Calculated properties

ordered K0.4Na0.6AuH3 (C2/m, no. 12) by r²SCAN with independent particles and HSE06's gap => photovoltaic efficiency limit for an absorber thickness of 50 nm 24.6 %
SbPSe3 (R3m) by an independent-particle absorption spectrum (r²SCAN+rVV10, shifted to HSE06's gap) => photovoltaic efficiency limit for an absorber thickness of 50 nm 19.3 %, Δn(589 nm) 1.279, refractive index at 589 nm 5.41, computed optical absorption edge minus bandgap 0.05 eV
AuCsBrCl2 (I4/mmm, no. 139) by an independent-particle absorption spectrum (r²SCAN+rVV10, shifted to HSE06's gap) => photovoltaic efficiency limit for an absorber thickness of 50 nm 27.4 %, Δn(589 nm) 0.203, refractive index at 589 nm 1.76, computed optical absorption edge minus bandgap 0.05 eV
BaCuScTe3 (Cmcm) by r²SCAN with independent particles and HSE06's gap => photovoltaic efficiency limit for an absorber thickness of 50 nm 8.0 %
AsPSe3 (R3m, no. 160) by an independent-particle absorption spectrum (r²SCAN+rVV10, shifted to HSE06's gap) => photovoltaic efficiency limit for an absorber thickness of 50 nm 18.1 %, Δn(589 nm) 1.682, refractive index at 589 nm 5.30, computed optical absorption edge minus bandgap 0.14 eV
Mg3Ba2SiAs2 (P6_3/mmc, no. 194) by an independent-particle absorption spectrum (r²SCAN+rVV10, shifted to HSE06's gap) => photovoltaic efficiency limit for an absorber thickness of 50 nm 10.0 %, Δn(589 nm) 1.106, refractive index at 589 nm 3.12, computed optical absorption edge minus bandgap 0.61 eV
BaNa4AsP (R3m, no. 160) by an independent-particle absorption spectrum (r²SCAN+rVV10, shifted to HSE06's gap) => photovoltaic efficiency limit for an absorber thickness of 50 nm 15.9 %, Δn(589 nm) 0.138, refractive index at 589 nm 3.37, computed optical absorption edge minus bandgap 0.05 eV
ordered K0.5Na0.5AuH3 (I-4m2, no. 119) by r²SCAN with independent particles and HSE06's gap => photovoltaic efficiency limit for an absorber thickness of 50 nm 22.8 %
Ca3Ge3Te2S4 (P-3m1) by r²SCAN with independent particles and HSE06's gap => photovoltaic efficiency limit for an absorber thickness of 50 nm 23.3 %
CsAuBr2Cl (I4/mmm) by an independent-particle absorption spectrum (r²SCAN+rVV10, shifted to HSE06's gap) => photovoltaic efficiency limit for an absorber thickness of 50 nm 21.2 %, Δn(589 nm) 0.919, refractive index at 589 nm 1.13, computed optical absorption edge minus bandgap 0.04 eV
antiperovskite Ca3PN (Pnma, no. 62) by an independent-particle absorption spectrum (r²SCAN+rVV10, shifted to HSE06's gap) => photovoltaic efficiency limit for an absorber thickness of 50 nm 5.4 %, Δn(589 nm) 0.057, refractive index at 589 nm 2.82, computed optical absorption edge minus bandgap 0.13 eV
antimony selenobromide (SbSeBr) (Pnma, no. 62) by r²SCAN with independent particles and HSE06's gap => photovoltaic efficiency limit for an absorber thickness of 50 nm 8.6 %